Computed values

## AlSb [F-43m], recoil event initiated on the aluminum sublattice, E_recoil = 7.57 eV, single run, T = 0 K, N = 144 atoms, CN = 4 (Sb), PKA direction [0.34 0.92 -1], 49° off the PKA→Sb bond vector, impact parameter b = 1.1 Å to Al 4.2 Å ahead
PBEsol on r2SCAN geometries results
remark: not checked against measurements
stored energy E_stored of the displacement damage after structural relaxation: 3.82 eV

## GaN [P6_3mc], recoil event initiated on the nitrogen sublattice, wurtzite, PKA bonded to 4 Ga, 192-atom supercell at 0 K, recoil direction [0.11 0.08 -0.19 -1], 10° from the direction to a bonded neighbor, impact parameter 0.3 Å with the Ga atom 1.9 Å ahead, single trajectory at a PKA energy of 32.6 eV
r²SCAN results
remark: not checked against measurements
stored energy E_stored of the displacement damage after structural relaxation: 8.18 eV